Crystal; Space group; Theory; Result
TlCdPr; #194; r2SCAN meta-GGA; "L* 76; a* coordinate in CIELAB color space 0.00; CIELAB yellow-blue coordinate b* 0.00; chroma in the CIE L*a*b* colour space 0.00"
Co5Mg4Te3O18; #15; HSE06 hybrid DFT; "calculated Eg^dir 3.17 eV; calculated E_gap with SO coupling 3.17 eV"
Ca2Ni2In; C2/c; r2SCAN meta-GGA; "Ni quadrupolar coupling constant CQ (absolute value) 2.85 MHz; highest NQR transition frequency for Ni 1.46 MHz; electric field gradient (EFG) Vzz at indium nuclei -6.95 ×10²¹ V/m²; indium electric field gradient (EFG) asymmetry parameter 0.20; In quadrupolar coupling constant CQ (absolute value) 130 MHz; highest NQR transition frequency for In 21.5 MHz"
Cs2CoFeS4; Fddd; HSE06 hybrid DFT; calculated Eg^dir 1.42 eV